First-principles data

formula  space group  method  formation energy [eV per atom]
Ta2NbN3  P-6  PET-OMat-S (machine-learned potential)  -1.14